Pb7Cr8SnO32 in P1 by DFT-r2SCAN -> net magnetization 0.0 μB/atom
tetragonal Na2Ni4CuSn3 in I4/mmm, No. 139 by r²SCAN+rVV10 -> net magnetization 0.0 μB/atom
hexagonal PmI3 in P63/mmc, No. 194 by r²SCAN+D4 (remark: 4f moments left out) -> net magnetization 0.0 μB/atom
tetragonal Ta3Ni7Sb2 in P-4m2, No. 115 by DFT-r2SCAN -> net magnetization 0.0 μB/atom